{"compound": "Pb0.5La0.5Se", "space_group": "Fm-3m", "system": "random alloy", "method": "r2SCAN+rVV10", "remark": "The cell didn't keep the structure that is given, since its atoms moved up to 1.4 Å from their sites, so its values are those of a distorted form", "mixing energy [meV/atom]": 35.7, "solid-solution interaction parameter W [eV per shared site]": 0.286, "density [g/cm³]": 6.98, "volume in excess of the Vegard's law prediction [%]": 5.2}
{"compound": "YxCa1−xTiO3 (x = 0.375)", "space_group": "Pnma, No. 62", "system": "substitutionally disordered alloy", "method": "r2SCAN+U", "mixing energy [meV/atom]": -2.4, "solid-solution interaction parameter W [eV per shared site]": -0.052, "net spin magnetic moment per atom [μB/atom]": 0.07, "density [g/cm³]": 4.52, "volume in excess of the Vegard's law prediction [%]": 0.1}
{"compound": "GaxSc1−xTaO4 (x = 0.1)", "space_group": "P2/c, No. 13", "system": "substitutionally disordered alloy", "method": "r²SCAN", "mixing energy [meV/atom]": 3.3, "solid-solution interaction parameter W [eV per shared site]": 0.222, "density [g/cm³]": 7.01, "volume in excess of the Vegard's law prediction [%]": 0.0}
{"compound": "Cu2Mg0.5Mn0.5SiSe4", "space_group": "Pmn21", "system": "random alloy", "method": "r²SCAN", "mixing energy [meV/atom]": 0.2, "solid-solution interaction parameter W [eV per shared site]": 0.006, "net spin magnetic moment per atom [μB/atom]": 0.00, "density [g/cm³]": 4.86, "volume in excess of the Vegard's law prediction [%]": 0.0}
{"compound": "MgxZn1−xTe (x = 0.5)", "space_group": "P63mc, No. 186", "system": "substitutionally disordered alloy", "method": "r2SCAN+rVV10", "mixing energy [meV/atom]": 15.9, "solid-solution interaction parameter W [eV per shared site]": 0.127, "density [g/cm³]": 4.66, "volume in excess of the Vegard's law prediction [%]": 0.0}
{"compound": "ZnS1−xOx (x = 0.067)", "space_group": "P63mc, No. 186", "system": "substitutionally disordered alloy", "method": "r²SCAN", "mixing energy [meV/atom]": 21.5, "solid-solution interaction parameter W [eV per shared site]": 0.692, "density [g/cm³]": 4.22, "volume in excess of the Vegard's law prediction [%]": -0.1}
{"compound": "SnxGe1−xO2 (x = 0.738)", "space_group": "P42/mnm, No. 136", "system": "substitutionally disordered alloy", "method": "r²SCAN", "mixing energy [meV/atom]": 32.1, "solid-solution interaction parameter W [eV per shared site]": 0.498, "density [g/cm³]": 6.77, "volume in excess of the Vegard's law prediction [%]": 0.2}
{"compound": "CaxSr1−xV4O9 (x = 0.625)", "space_group": "P4/n, No. 85", "system": "substitutionally disordered alloy", "method": "r2SCAN+U", "mixing energy [meV/atom]": 1.7, "solid-solution interaction parameter W [eV per shared site]": 0.103, "net spin magnetic moment per atom [μB/atom]": 0.00, "density [g/cm³]": 3.81, "volume in excess of the Vegard's law prediction [%]": -0.6}
{"compound": "(CaxSr1−x)2N (x = 0.75)", "space_group": "R-3m, No. 166", "system": "substitutionally disordered alloy", "method": "r2SCAN+rVV10", "mixing energy [meV/atom]": 8.0, "solid-solution interaction parameter W [eV per shared site]": 0.064, "density [g/cm³]": 2.60, "volume in excess of the Vegard's law prediction [%]": 0.3}
{"compound": "Ba3Bi0.75Sb0.25N", "space_group": "P63/mmc, No. 194", "system": "substitutionally disordered alloy", "method": "r2SCAN+rVV10", "mixing energy [meV/atom]": 0.4, "solid-solution interaction parameter W [eV per shared site]": 0.009, "density [g/cm³]": 6.13, "volume in excess of the Vegard's law prediction [%]": -0.2}
{"compound": "CuAl(Te1−xSx)2 (x = 0.625)", "space_group": "I-42d, No. 122", "system": "substitutionally disordered alloy", "method": "r2SCAN+rVV10", "mixing energy [meV/atom]": 58.0, "solid-solution interaction parameter W [eV per shared site]": 0.495, "density [g/cm³]": 4.43, "volume in excess of the Vegard's law prediction [%]": -0.2}
{"compound": "Ir1−xRhx (x = 0.746)", "space_group": "Fm-3m, No. 225", "system": "substitutionally disordered alloy", "method": "r²SCAN", "mixing energy [meV/atom]": -17.2, "solid-solution interaction parameter W [eV per shared site]": -0.091, "density [g/cm³]": 15.07, "volume in excess of the Vegard's law prediction [%]": 0.0}
{"compound": "(LaxBi1−x)2Sn2O7 (x = 0.9)", "space_group": "Fd-3m, No. 227", "system": "substitutionally disordered alloy", "method": "r²SCAN", "remark": "The cell didn't keep the structure that is given, since the atoms of one kind of site moved 0.08 Å together, so its values are those of a distorted form", "mixing energy [meV/atom]": -2.3, "solid-solution interaction parameter W [eV per shared site]": -0.140, "density [g/cm³]": 6.91, "volume in excess of the Vegard's law prediction [%]": 0.2}
{"compound": "PbTe1−xSx (x = 0.514)", "space_group": "Fm-3m, No. 225", "system": "substitutionally disordered alloy", "method": "r2SCAN+rVV10", "mixing energy [meV/atom]": 37.5, "solid-solution interaction parameter W [eV per shared site]": 0.300, "density [g/cm³]": 7.85, "volume in excess of the Vegard's law prediction [%]": 0.9}
{"compound": "BaxSr1−xS3 (x = 0.5)", "space_group": "P-421m, No. 113", "system": "substitutionally disordered alloy", "method": "r2SCAN+rVV10", "mixing energy [meV/atom]": 4.2, "solid-solution interaction parameter W [eV per shared site]": 0.067, "density [g/cm³]": 3.71, "volume in excess of the Vegard's law prediction [%]": 0.3}
{"compound": "(LuxIn1−x)2Si2O7 (x = 0.25)", "space_group": "C2/m, No. 12", "system": "substitutionally disordered alloy", "method": "r²SCAN", "mixing energy [meV/atom]": 2.7, "solid-solution interaction parameter W [eV per shared site]": 0.080, "density [g/cm³]": 5.33, "volume in excess of the Vegard's law prediction [%]": 0.0}
{"compound": "PbxCd1−xSe (x = 0.943)", "space_group": "Fm-3m, No. 225", "system": "substitutionally disordered alloy", "method": "r2SCAN+rVV10", "mixing energy [meV/atom]": 4.2, "solid-solution interaction parameter W [eV per shared site]": 0.157, "density [g/cm³]": 8.15, "volume in excess of the Vegard's law prediction [%]": 0.1}
{"compound": "ScGe1−xSix (x = 0.5)", "space_group": "Cmcm, No. 63", "system": "substitutionally disordered alloy", "method": "r²SCAN", "mixing energy [meV/atom]": 5.3, "solid-solution interaction parameter W [eV per shared site]": 0.043, "density [g/cm³]": 4.26, "volume in excess of the Vegard's law prediction [%]": -0.1}
{"compound": "BaPtGe1.5Si1.5", "space_group": "I4mm, No. 107", "system": "substitutionally disordered alloy", "method": "r²SCAN", "mixing energy [meV/atom]": 3.2, "solid-solution interaction parameter W [eV per shared site]": 0.022, "density [g/cm³]": 7.76, "volume in excess of the Vegard's law prediction [%]": 0.0}
{"compound": "MgxCr1−xS (x = 0.75)", "space_group": "Fm-3m, No. 225", "system": "substitutionally disordered alloy", "method": "r²SCAN", "mixing energy [meV/atom]": 37.9, "solid-solution interaction parameter W [eV per shared site]": 0.404, "density [g/cm³]": 3.02, "volume in excess of the Vegard's law prediction [%]": 0.9}
{"compound": "Ni1−xCox (x = 0.508)", "space_group": "Fm-3m, No. 225", "system": "substitutionally disordered alloy", "method": "r²SCAN", "mixing energy [meV/atom]": 6.3, "solid-solution interaction parameter W [eV per shared site]": 0.025, "net spin magnetic moment per atom [μB/atom]": 1.28, "density [g/cm³]": 9.21, "volume in excess of the Vegard's law prediction [%]": -0.7}
{"compound": "SrHfxSn1−xO3 (x = 0.375)", "space_group": "I4/mcm, No. 140", "system": "substitutionally disordered alloy", "method": "r²SCAN", "remark": "The cell didn't keep the structure that is given, since the atoms of one kind of site moved 0.32 Å together, so its values are those of a distorted form", "mixing energy [meV/atom]": -10.3, "solid-solution interaction parameter W [eV per shared site]": -0.220, "density [g/cm³]": 6.85, "volume in excess of the Vegard's law prediction [%]": 0.1}
{"compound": "Mo0.233V0.767B", "space_group": "Cmcm", "system": "random alloy", "method": "r²SCAN", "mixing energy [meV/atom]": -6.0, "solid-solution interaction parameter W [eV per shared site]": -0.067, "density [g/cm³]": 6.45, "volume in excess of the Vegard's law prediction [%]": 0.4}
{"compound": "LaxY1−xNbO4 (x = 0.1)", "space_group": "C2/c, No. 15", "system": "substitutionally disordered alloy", "method": "r²SCAN", "mixing energy [meV/atom]": 3.9, "solid-solution interaction parameter W [eV per shared site]": 0.259, "density [g/cm³]": 5.57, "volume in excess of the Vegard's law prediction [%]": 0.0}